Q: What does HSEsol give for CaMg7Cd24Te32 [Fmm2]?
A: The energy of formation is -0.67 eV per atom.

Task: estimate the r2SCAN+rVV10 result for Ba1 Cu1 Se3 Y1 [Cmcm, no. 63].
Answer: bulk modulus 53 GPa

Task: estimate the PBEsol result for the (100) surface of La4GeSe3 [I4/mmm].
Answer: work function 2.78 eV

Q: What does r2SCAN give for LiTaO3 (lithium tantalate) [Pnma, no. 62]?
A: The bulk modulus is 88 GPa.
Experiment gives LiTaO3 (trigonal, R3c) a bulk modulus of 126.36 GPa (298 K, Hill average of measured adiabatic single-crystal elastic constants).

Q: What does HSE06 give for β-Si3N4 [P63/m]?
A: The calculated least direct gap is 6.00 eV.
Experiment gives Si3N4 (c (cubic), Fd-3m) a band gap of 4.8 eV.

Task: estimate the r2SCAN+rVV10, against HSE06's band edges result for As on Se's site in NaLiSe [Pnma].
Answer: defect's deepest level, from the nearer band edge 1.43 eV, defect's donor level, below the conduction-band bottom 3.04 eV and dopant acceptor level above the valence-band top 1.43 eV

Q: What does r2SCAN+rVV10 give for As1 Se3 Y4 [I4/mmm, no. 139]?
A: The volume is 23.9 Å³ per atom.

Task: estimate the r2SCANh result for Al35 As18 Ga1 P18 [Pm, no. 6].
Answer: calculated band gap 2.04 eV

Q: What does r2SCAN+rVV10 give for InTe (indium monotelluride) [Fm-3m, no. 225]?
A: The elongation of the equilibrium shape is 1, the flatness of the equilibrium shape is 1, the share of the equilibrium shape on its main form of face is 40 %, the mean surface energy of the equilibrium shape is 0.40 J/m², the formation energy of a 5 nm particle is -0.297 eV per atom and the sphericity of the equilibrium shape is 0.95.

Q: What does DD-r2SCANH with spin-orbit coupling give for SrIn2O4 [Pnma]?
A: The calculated band gap is 4.54 eV.
Measurements on SrIn2O4 (Pnma) find a band gap of 3.6 eV (tunnel structure).

Q: What does r2SCAN give for Hf8 Ru1 Te6 [Pmmn, no. 59]?
A: The bulk modulus is 65 GPa.

Q: What does r2SCAN give for Ni2 P2 Y1 [I4/mmm, no. 139]?
A: The volume is 13.9 Å³ per atom.

Q: What does G0W0 from r2SCAN (with r2SCAN's spin-orbit coupling added) give for As1 Be1 Ge1 P1 [Cc, no. 9]?
A: The calculated least direct gap by G0W0 with spin-orbit coupling is 1.88 eV and the calculated excess of the least direct gap over the band gap by G0W0 with spin-orbit coupling is 0.34 eV.

Task: estimate the r2SCAN result for the (011) surface of V20Si4C7P [Cmm2].
Answer: surface energy 2.69 J/m²

Task: estimate the r2SCAN result for Ga1 N1 O1 Zn1 [Pca2_1, no. 29].
Answer: volume 11.6 Å³ per atom

Task: estimate the HSE06 result for Ga1 In17 Mo3 O36 [P1, no. 1].
Answer: energy of formation -1.66 eV per atom

Task: estimate the HSE06 result for Cu2 Ge1 S1 Te3 Zn1 [Cm, no. 8].
Answer: net moment 0.00 μB per atom

Q: What does r2SCAN+rVV10 give for As3 Sb1 Si2 Zn2 [C2, no. 5]?
A: The bulk modulus is 73 GPa.

Q: What does r2SCAN give for Ca1 Cu2 O3 [Pmmn, no. 59]?
A: The calculated band gap is 1.16 eV.

Q: What does r2SCAN give for Rb2Ti4O9 [C2/m]?
A: The density is 4.01 g/cm³, the energy above competing phases is -7 meV/atom and the cohesive energy is 6.16 eV/atom.

Task: estimate the r2SCAN result for Ba1 O3 Zn2 [Immm, no. 71].
Answer: volume 13.3 Å³ per atom

Task: estimate the r2SCAN result for Li4Sr3Ge2N6 [C2/m].
Answer: shear modulus 59 GPa and Young's modulus 146 GPa

Q: What does r2SCAN give for a (20-1) slab of monoclinic rubidium molybdate?
A: The surface energy is 0.22 J/m².

Q: What does r2SCAN give for Cu1 Ga1 Te4 Zn2 [I-42m, no. 121]?
A: The shear modulus is 27 GPa and the Young's modulus is 68 GPa.